DFT results

Cl substituting for O neighboring a native O interstitial in α-Al<sub>2</sub>O<sub>3</sub> (q = -1) was studied in r²SCAN, where its atoms-in-molecules (AIM) charge of one aluminum atom 4.2 Å from the defect's center equals 2.51 e, its atoms-in-molecules (AIM) charge of one oxygen atom 4.3 Å from the defect's center equals -1.67 e, its atoms-in-molecules (AIM) charge of one aluminum atom 4.8 Å from the defect's center equals 2.50 e, its atoms-in-molecules (AIM) charge of one aluminum atom 5.7 Å from the defect's center equals 2.49 e, its atoms-in-molecules (AIM) charge of one oxygen atom 6.2 Å from the defect's center equals -1.66 e and its atoms-in-molecules (AIM) charge of one oxygen atom 6.4 Å from the defect's center equals -1.66 e.
Within r2SCAN on r2SCAN+rVV10 geometries, a surface Al atom (bonded to 3 N, and to C of the adsorbate; 0.1 Å below the adsorbate-free surface's top heavy atom) beside the adsorbed product of the step SiMe3(NMe2) → SiMe3* + NMe2* on pristine AlN(10-10) (1.08 nm⁻² coverage) (remark: the product may have lower forms) is found to have a ground-state Bader charge of Al of 2.39 e and a final-state partial charge on Al from Bader analysis, including the charge of the core hole of 2.64 e.